formula & space group & functional & result \\
\hline
CsAgOsBr$_{6}$ & P312, no. 149 & r2SCAN+rVV10 & electron effective mass m* 15.00 m_0 \\
Zr8Sb & I4/mmm & DFT (r2SCAN) & absorptive part ε$_{2}$ of the interband dielectric function averaged from 800 to 2500 nm 57 \\
AgAl3As2Se2 & P-4m2 & DFT (r2SCAN) & bulk elastic modulus 66 GPa \\
FeSi$_{2}$ & C2/m, no. 12 & DFT (r2SCAN) & free-carrier plasma frequency 1.79 eV; root mean square (RMS) electron velocity on the Fermi surface 2.14 ×10⁵ m/s; λ × ρ$_{0}$ 37.6 ×10⁻¹⁶ Ω m²; lowest plasma frequency ω$_{p}$ 1.24 eV; ħω_p (max) 2.37 eV; ρ × λ (best axis) 24.4 ×10⁻¹⁶ Ω m² \\
Hf2Ni2Cu3 & C2/m & DFT (r2SCAN) & absolute value of the nuclear quadrupole coupling constant of nickel 16.2 MHz; highest Ni NQR frequency 8.15 MHz \\
Ca$_{2}$Pd$_{3}$PtAs$_{4}$ & P$\bar{4}$m2, no. 115 & DFT (r2SCAN) & mean atomic volume 19.1 Å3/atom \\
Sc$_{4}$HfGa$_{5}$ & P4/mmm, no. 123 & DFT (r2SCAN) & mean atomic volume 18.4 Å3/atom \\
KAuIn$_{3}$ & I4mm, no. 107 & DFT (r2SCAN) & average Bader volume of K 21.1 Å³; average Bader volume of Au 32.1 Å³; average Bader volume of In 28.5 Å³ \\
TiPd$_{3}$In$_{2}$ & P4/mmm, no. 123 & DFT (r2SCAN) & calculated energy gap 0.00 eV \\
SrPt$_{3}$Ge$_{2}$ & P6$_{3}$/mmc, no. 194 & DFT (r2SCAN) & 4d-projected local density of states at the Fermi level per eV per strontium atom 0.31; 5d-projected local density of states at the Fermi level per eV per platinum atom 0.30; 4s-projected local density of states at the Fermi level per eV per germanium atom 0.046; 4p-projected local density of states at the Fermi level per eV per germanium atom 0.34 \\
Tb2PtAl6Si4 & R-3m & DFT (r2SCAN) & ρλ along the worst axis 87.4 ×10⁻¹⁶ Ω m² \\
PdPtCuAl & F$\bar{4}$3m, no. 216 & DFT (r2SCAN) & nearest-neighbour bond length d(Pd–Al) 2.61 Å; nearest-neighbour bond length d(Pd–Cu) 2.61 Å; nearest-neighbour bond length d(Pt–Cu) 2.61 Å \\
RhNb$_{5}$Te$_{12}$ & C2/m, no. 12 & r2SCAN+rVV10 & DOS at E$_{F}$ with SOC 0.46 per eV per atom \\
NbNi$_{6}$In & P4/mmm, no. 123 & DFT (r2SCAN) & number of 5p electrons per indium atom in filled states 2.5; centroid of the occupied In 5p PDOS (E$_{F}$ = 0) -4.18 eV \\
PbCuP$_{2}$O$_{7}$ & P2$_{1}$/c, no. 14 & r2SCAN+U & mean atomic volume 12.7 Å3/atom \\
BaSr$_{2}$Mg$_{2}$In$_{2}$ & R$\bar{3}$m, no. 166 & DFT (r2SCAN) & absorptive part of the interband relative permittivity at 3 eV 11; absorptive part of the interband relative permittivity at 5 eV 2.9 \\